Simulation summary

compound & method & energy difference ΔE with respect to the C2/m phase [meV/atom] \\
\hline
baddeleyite-type hafnium oxide & r2SCAN meta-GGA & -81.02 \\